Simulation summary

compound, space group, system, method, remark, result
palladium diphosphide, C2/c, -, r2SCAN, -, cell volume per atom 17 A^3/atom
Hf4ZnGeC2, P-6m2, -, PET-OMAD-S (machine-learned potential), without LO-TO splitting, highest phonon wavenumber at q = 0 (without LO–TO splitting) 595 1/cm
LaAu5F8, I-4m2, -, PBEsol, -, wavenumber of the lowest-lying optical phonon at the Brillouin zone centre (negative if imaginary) -44.77 1/cm
Ti4N5, I4/m, -, HSE06, -, density of electronic states g(E) within roughly 0.2 eV on either side of the Fermi level 0.173 states/eV per atom
BiAsSe3, R3m, at 3 GPa, BLYP+D3(BJ), without LO-TO splitting, highest phonon wavenumber at q = 0 (without LO–TO splitting) 225 1/cm
BiFrBr6, R-3, biaxially strained by +0.75% in the (11-20) plane, mBEEF, -, cell volume per atom 40 A^3/atom
LiIr2Ge2, I4/mmm, -, r2SCAN, -, wavenumber of the lowest-lying optical phonon at the Brillouin zone centre (negative if imaginary) 90.26 1/cm
ZnBa2, I4/mmm, -, r2SCAN, -, enthalpy of formation -0.1 eV atom⁻¹